{"formula": "OH adsorbed on hydroxylated rutile SnO2(110), with 4.7 terminal OH and 4.7 bridging OH per nm²", "case": "coverage 0.78 per nm², reacted: OH2 (with H from the surface, unbound)", "xc": "rev-vdW-DF2//r2SCAN+rVV10", "remark": "not checked against measurements; depends on the slab's thickness; other products may be lower", "reactive adsorption energy from the gas (negative if exothermic) [eV]": -0.82}
{"formula": "acetylacetone (enol) adsorbed on Si0.5Ge0.5(100)-(2×1), with one H on each dimer atom", "case": "coverage 0.82 per nm², reacted: C5H9O2 (with H from the surface, on Si), 1 O-H bond opened and 1 O-H bond formed", "xc": "r2SCAN+rVV10", "remark": "not checked against measurements; one random arrangement of the alloy; other products may be lower", "reactive adsorption energy from the gas (negative if exothermic) [eV]": -1.17}